Simulation summary

Crystal, Space group, Case, Method, Result
FeOsO4, I41md, element: Fe, PBEsol+U+V (U and V by linear response), largest atomic magnetic moment from PBEsol+U+V 3.86 μB
KNiF4, Cmcm, -, r2SCAN+U, crystal density 3.62 g/cm³
LiPdPtZn, #216, -, r2SCAN, shear modulus of elasticity 59 GPa; Young's modulus 156 GPa
Ag4Al5Ba2Hg, #38, -, r2SCAN, cell volume per atom 22 Å^3/atom
FeGa2Se4, #121, -, r2SCAN, total magnetic moment per atom 0.0 μB/atom
C2LiTi3, #194, -, r2SCAN, formation energy -0.6 eV per atom
CdAl2Te4, I-42m, -, r2SCAN+rVV10, cell volume per atom 32 Å^3/atom
Ca3TaSb5, P63/mcm, -, r2SCAN, cell volume per atom 27 Å^3/atom
Cl6CrMnRb, #146, -, PBE, formation energy -1.3 eV per atom
AgCuLiO2, #12, -, r2SCAN, cell volume per atom 11 Å^3/atom
MgSiSe3, C2/m, -, r2SCAN+rVV10, formation energy -0.8 eV per atom
NaTaWO6, P3, no spin, r2SCAN, formation energy -2.6 eV per atom